Computed values

* PbGa2Br8 (C2/m): r2SCAN+rVV10 electron effective mass at 3° from the normal to the bc plane 0.51 m_e, electron effective mass along [010] 0.78 m_e, electron effective mass at 3° from the c axis 2.3 m_e
* Ra2H2Po (I4/mmm): r2SCAN+rVV10 electron mass m* in the basal (ab) plane 0.66 m_e, m_e*[001] 0.18 m_e
* Na3ErSb2Te6 (C2/m): r2SCAN+rVV10 electron effective mass along the a axis 0.27 m_e, electron effective mass along [010] 0.42 m_e, effective electron mass along c* 0.96 m_e
* Sr3Ni2O6 (R-3c): r2SCAN+U electron mass m* in the basal (ab) plane 6.7 m_e, m_e*[001] 8.0 m_e